Relaxed structures from a DFT study of these cases, among others:
- the reaction Pb(C2H5)* + F* + C2H6(g) → Pb(C2H5)2* + HF(g) at a top Pb atom (originally bonded to 7 F) on β-PbF2(111)
- the reaction Pb(C2H5)2* → Pb vacancy + Pb(C2H5)2(g) at a top Pb atom (originally bonded to 7 F) on β-PbF2(111)
- the reaction Pb* + 2 F* → Pb vacancy + PbF2(g) at a top Pb atom (originally bonded to 7 F) on β-PbF2(111)
- the reaction Pb* + 2 F* + 2 C2H6(g) → Pb vacancy + Pb(C2H5)2(g) + 2 HF(g) at a top Pb atom (originally bonded to 7 F) on β-PbF2(111)
- the etch reaction PbF2(s) + 2 C2H6(g) → Pb(C2H5)2(g) + 2 HF(g) of bulk PbF2 (Fm-3m)
- the reaction Pb(C2H5)* + F* + Zn(C2H5)2(g) → Pb(C2H5)2* + ZnF(C2H5)(g) at a top Pb atom (originally bonded to 7 F) on β-PbF2(111)
- the reaction Pb* + 2 F* + 2 Zn(C2H5)2(g) → Pb vacancy + Pb(C2H5)2(g) + 2 ZnF(C2H5)(g) at a top Pb atom (originally bonded to 7 F) on β-PbF2(111)
- a top Pb atom (originally bonded to 7 F) carrying 1 C2H5 (the surface has 1 F fewer) on β-PbF2(111)

They can include metastable forms and reference structures, such as a clean host or a free molecule. Learned potentials proposed many of the starting structures, and made any amorphous part.

A slab (4 C, 52 F, 10 H and 27 Pb atoms), relaxed in r2SCAN+rVV10 with the first 18 atoms held:
93
Lattice="12.4969 0 0 6.2484 10.8226 0 0 0 27.5" pbc="T T F"
F 4.166 0.001 6.001
F 8.331 0.001 6
F 12.496 0.004 6
F 2.083 3.609 6.001
F 6.249 3.609 6
F 10.413 3.61 6.001
F 4.167 7.217 6
F 8.331 7.219 6
F 12.497 7.216 6.001
Pb 4.162 2.405 6.655
Pb 8.329 2.406 6.654
Pb 12.493 2.402 6.655
Pb 6.244 6.012 6.654
Pb 10.411 6.012 6.655
Pb 14.575 6.012 6.655
Pb 8.329 9.618 6.656
Pb 12.495 9.621 6.655
Pb 16.66 9.619 6.654
F 6.251 1.208 7.55
F 4.167 4.823 7.529
F 14.593 8.413 7.54
F 2.077 1.204 7.552
F 10.412 1.214 7.564
F 8.34 4.805 7.562
F 12.484 4.803 7.561
F 6.24 8.417 7.553
F 10.415 8.416 7.559
F 4.159 2.378 9.082
F 8.314 2.401 9.099
F 12.509 2.393 9.1
F 6.302 5.982 9.128
F 10.413 6.036 9.102
F 14.511 5.979 9.123
F 8.38 9.635 9.098
F 12.468 9.642 9.085
F 16.663 9.686 9.135
Pb 2.092 1.197 9.98
Pb 6.237 1.209 9.975
Pb 10.409 1.199 10.033
Pb 8.321 4.809 10.039
Pb 12.486 4.808 10.028
Pb 4.16 4.854 10.02
Pb 10.426 8.425 9.996
Pb 14.62 8.397 10.041
Pb 6.212 8.393 10.063
F 4.166 7.213 10.58
F 8.304 0.073 10.924
F 12.507 0.058 10.929
F 6.297 3.584 10.92
F 14.499 3.568 10.936
F 4.182 -0.001 10.982
F 10.397 3.599 11.028
F 8.394 7.2 10.959
F 12.465 7.178 10.97
F 4.149 4.448 12.373
F 14.362 8.574 12.419
F 2.034 1.123 12.542
F 6.464 8.534 12.457
F 10.402 1.057 12.552
F 6.279 1.25 12.555
F 12.558 4.826 12.557
F 8.241 4.886 12.557
F 10.33 8.393 12.568
Pb 0.112 0.026 13.34
Pb 8.228 0.045 13.346
Pb 2.097 3.607 13.355
Pb 6.164 3.55 13.372
Pb 10.396 3.627 13.409
Pb 12.624 7.228 13.384
Pb 8.423 7.289 13.356
Pb 10.415 10.804 13.435
H 16.636 8.944 13.83
F 14.75 6.001 13.921
F 8.301 2.415 14.013
F 12.474 2.378 13.963
F 10.418 6.023 13.958
F 4.221 2.333 14.136
F 12.464 9.664 14.104
F 8.378 9.649 14.172
C 16.347 8.682 14.852
Pb 4.279 6.408 15.005
H 15.261 8.756 14.953
H 5.668 9.276 15.905
C 17.083 9.458 15.933
H 16.946 10.548 15.876
H 13.55 6.286 16.234
H 14.199 7.85 16.72
H 16.746 9.159 16.929
C 15.583 6.184 16.984
C 14.187 6.785 16.971
H 3.054 5.117 17.224
H 16.209 6.658 17.748
H 13.679 6.693 17.938

A slab (4 C, 52 F, 10 H and 27 Pb atoms), relaxed in r2SCAN+rVV10 with the first 18 atoms held:
93
Lattice="12.4969 0 0 6.2484 10.8226 0 0 0 27.5" pbc="T T F"
F 4.166 0.001 6.001
F 8.331 0.001 6
F 12.496 0.004 6
F 2.083 3.609 6.001
F 6.249 3.609 6
F 10.413 3.61 6.001
F 4.167 7.217 6
F 8.331 7.219 6
F 12.497 7.216 6.001
Pb 4.162 2.405 6.655
Pb 8.329 2.406 6.654
Pb 12.493 2.402 6.655
Pb 6.244 6.012 6.654
Pb 10.411 6.012 6.655
Pb 14.575 6.012 6.655
Pb 8.329 9.618 6.656
Pb 12.495 9.621 6.655
Pb 16.66 9.619 6.654
F 2.078 1.185 7.54
F 6.239 1.193 7.537
F 10.424 1.205 7.54
F 4.18 4.831 7.541
F 8.345 4.812 7.54
F 12.485 4.813 7.558
F 10.401 8.429 7.566
F 14.596 8.424 7.557
F 6.232 8.417 7.688
F 4.162 2.364 9.064
F 8.286 2.386 9.051
F 12.508 2.434 9.089
F 6.345 5.965 9.122
F 10.423 6.025 9.095
F 14.512 5.971 9.109
F 8.327 9.61 9.058
F 12.44 9.646 9.089
F 16.673 9.694 9.135
Pb 2.075 1.16 9.961
Pb 6.23 1.202 9.971
Pb 10.414 1.209 10.024
Pb 8.345 4.78 9.996
Pb 12.507 4.823 10.031
Pb 4.184 4.851 10.02
Pb 14.623 8.408 10.036
Pb 10.376 8.453 10.002
Pb 6.263 8.453 10.078
F 16.649 7.198 10.351
F 12.422 0.097 10.763
F 4.189 0.027 10.862
F 8.314 0.038 10.949
F 8.393 7.048 10.915
F 6.303 3.608 10.975
F 14.558 3.58 10.951
F 12.466 7.225 10.964
F 10.463 3.626 11.053
F 7.987 9.422 12.037
F 6.342 1.172 12.542
F 10.369 1.21 12.539
F 2.096 1.326 12.496
F 4.192 4.691 12.464
F 14.497 8.49 12.497
F 8.333 4.89 12.57
F 12.641 4.882 12.577
F 10.542 8.351 12.559
Pb 8.218 0.08 13.332
Pb 2.141 3.541 13.332
Pb 8.465 7.179 13.295
Pb 12.491 7.312 13.349
Pb 6.584 10.786 13.329
Pb 10.456 3.506 13.401
Pb 6.215 3.686 13.372
Pb 10.369 10.815 13.374
Pb 4.806 7.756 13.67
H 15.045 6.192 13.845
F 12.597 2.335 13.943
F 4.174 2.326 14.002
F 8.343 2.416 13.988
F 10.4 6.076 13.96
F 6.312 6.054 14.12
F 12.476 9.657 14.099
F 8.398 10.272 14.631
C 15.58 6.626 14.694
H 14.957 7.413 15.133
H 4.138 4.821 15.284
H 16.892 10.755 15.387
C 3.511 5.602 15.724
C 5.34 8.803 15.718
H 6.37 9.174 15.747
H 15.812 9.539 16.064
C 16.846 9.903 16.08
H 15.16 5.1 16.209
H 5.288 7.986 16.443
H 4.099 6.061 16.521
H 17.013 10.321 17.079

A slab (4 C, 52 F, 10 H and 27 Pb atoms), relaxed in r2SCAN+rVV10 with the first 18 atoms held:
93
Lattice="12.4969 0 0 6.2484 10.8226 0 0 0 27.5" pbc="T T F"
F 4.166 0.001 6.001
F 8.331 0.001 6
F 12.496 0.004 6
F 2.083 3.609 6.001
F 6.249 3.609 6
F 10.413 3.61 6.001
F 4.167 7.217 6
F 8.331 7.219 6
F 12.497 7.216 6.001
Pb 4.162 2.405 6.655
Pb 8.329 2.406 6.654
Pb 12.493 2.402 6.655
Pb 6.244 6.012 6.654
Pb 10.411 6.012 6.655
Pb 14.575 6.012 6.655
Pb 8.329 9.618 6.656
Pb 12.495 9.621 6.655
Pb 16.66 9.619 6.654
F 2.082 1.206 7.538
F 4.163 4.824 7.547
F 6.236 8.415 7.547
F 6.248 1.2 7.555
F 10.417 1.221 7.56
F 8.35 4.799 7.555
F 12.484 4.802 7.56
F 10.415 8.422 7.555
F 14.588 8.415 7.584
F 4.165 2.382 9.076
F 8.314 2.385 9.099
F 12.509 2.396 9.096
F 6.343 5.958 9.111
F 10.422 6.04 9.098
F 14.48 5.973 9.122
F 8.354 9.634 9.075
F 12.462 9.638 9.095
F 16.647 9.727 9.122
Pb 2.09 1.201 9.959
Pb 6.245 1.213 10.002
Pb 10.411 1.201 10.04
Pb 4.175 4.834 10.007
Pb 8.336 4.805 10.037
Pb 12.496 4.814 10.04
Pb 6.231 8.399 10.009
Pb 10.402 8.417 10.003
Pb 14.593 8.409 10.027
F 16.661 7.219 10.206
F 12.515 0.075 10.92
F 6.323 3.602 10.947
F 14.518 3.557 10.917
F 4.157 0.003 10.952
F 8.308 0.057 10.96
F 8.362 7.16 10.957
F 12.437 7.205 10.963
F 10.427 3.598 11.057
F 4.177 4.42 12.409
F 6.531 8.583 12.425
F 2.04 1.229 12.528
F 14.381 8.533 12.539
F 10.401 1.069 12.571
F 6.306 1.154 12.551
F 8.273 4.838 12.569
F 12.597 4.887 12.571
F 10.481 8.385 12.552
Pb 0.125 0.018 13.34
Pb 2.132 3.491 13.342
Pb 8.204 0.077 13.383
Pb 10.421 3.603 13.423
Pb 6.207 3.694 13.421
Pb 8.217 7.202 13.414
Pb 12.36 7.278 13.384
Pb 10.434 10.809 13.423
Pb 16.438 7.287 13.578
F 8.343 2.404 14.001
F 12.533 2.384 13.981
F 10.41 6.004 13.997
F 4.106 2.304 14.14
F 6.157 6.045 14.06
F 8.385 9.707 14.114
F 12.435 9.654 14.176
H 16.812 9.987 14.829
H 14.274 5.641 14.931
C 16.796 8.969 15.247
C 15.167 6.174 15.292
H 6.471 8.768 15.45
H 3.917 4.385 15.517
H 14.786 6.984 15.923
H 15.911 8.931 15.89
C 3.55 5.232 16.109
C 5.563 8.715 16.062
H 4.439 5.745 16.483
H 5.555 7.716 16.503
H 5.7 9.429 16.883
H 3.036 4.803 16.977

A slab (4 C, 52 F, 10 H and 27 Pb atoms), relaxed in r2SCAN+rVV10 with the first 18 atoms held:
93
Lattice="12.4969 0 0 6.2484 10.8226 0 0 0 27.5" pbc="T T F"
F 4.166 0.001 6.001
F 8.331 0.001 6
F 12.496 0.004 6
F 2.083 3.609 6.001
F 6.249 3.609 6
F 10.413 3.61 6.001
F 4.167 7.217 6
F 8.331 7.219 6
F 12.497 7.216 6.001
Pb 4.162 2.405 6.655
Pb 8.329 2.406 6.654
Pb 12.493 2.402 6.655
Pb 6.244 6.012 6.654
Pb 10.411 6.012 6.655
Pb 14.575 6.012 6.655
Pb 8.329 9.618 6.656
Pb 12.495 9.621 6.655
Pb 16.66 9.619 6.654
F 2.094 1.188 7.54
F 10.414 1.208 7.536
F 8.323 4.809 7.535
F 12.482 4.808 7.538
F 14.595 8.431 7.536
F 6.25 1.198 7.556
F 4.184 4.821 7.552
F 10.402 8.428 7.55
F 6.22 8.408 7.693
F 4.177 2.359 9.084
F 8.318 2.388 9.073
F 12.531 2.375 9.082
F 6.318 6.044 9.137
F 10.406 6.035 9.083
F 14.511 5.999 9.098
F 8.323 9.622 9.085
F 12.455 9.636 9.086
F 16.697 9.694 9.119
Pb 2.096 1.177 9.978
Pb 6.249 1.199 9.996
Pb 10.426 1.221 10.007
Pb 4.188 4.824 10.044
Pb 8.332 4.793 10.005
Pb 12.504 4.822 10.032
Pb 10.393 8.407 9.994
Pb 14.6 8.41 9.996
Pb 6.192 8.396 10.072
F 16.608 7.206 10.407
F 12.496 0.105 10.906
F 2.093 3.618 10.928
F 6.314 3.551 10.901
F 8.398 7.139 10.946
F 12.433 7.132 10.89
F 4.162 0.009 10.97
F 8.376 0.146 10.967
F 10.401 3.677 10.998
F 14.092 8.638 12.347
F 2.011 1.393 12.509
F 10.577 1.388 12.505
F 4.241 4.61 12.471
F 12.568 4.807 12.528
F 8.27 4.887 12.513
F 10.576 8.327 12.524
F 6.207 0.892 12.557
F 8.068 9.488 12.626
F 16.76 9.592 12.634
Pb 12.499 0.11 13.253
Pb 2.151 3.524 13.347
Pb 8.379 7.125 13.335
Pb 14.62 10.738 13.295
Pb 10.45 10.758 13.344
Pb 6.262 3.577 13.401
Pb 10.466 3.606 13.401
Pb 12.436 7.29 13.395
H 15.121 6.347 13.511
Pb 5.143 7.463 13.489
F 8.379 2.358 13.783
F 4.121 2.262 14.042
F 10.387 6.09 14.038
F 12.566 2.445 14.099
F 12.358 9.548 14.248
C 15.616 6.818 14.365
F 6.462 5.623 14.512
H 15.085 7.741 14.614
H 3.905 5.035 15.332
H 16.968 10.374 15.433
C 5.716 8.568 15.508
H 6.695 9.064 15.461
C 15.775 5.902 15.563
H 14.818 5.527 15.951
C 17.155 9.502 16.076
H 5.857 7.702 16.162
H 16.194 8.993 16.188
H 3.771 6.42 16.389
H 17.419 9.905 17.06

A molecule (4 C, 10 H and 1 Pb atoms), relaxed in r2SCAN+rVV10:
15
pbc="F F F"
Pb 1.649 -0.484 1.26
C -0.638 -0.465 1.567
C -1.276 0.867 1.188
H -1.044 -1.28 0.958
H -0.836 -0.717 2.611
H -1.113 1.108 0.135
H -2.359 0.87 1.355
H -0.869 1.696 1.773
C 1.465 0.234 -0.924
C 0.55 -0.661 -1.753
H 1.084 1.26 -0.892
H 2.47 0.278 -1.349
H -0.466 -0.681 -1.354
H 0.479 -0.33 -2.795
H 0.905 -1.696 -1.78
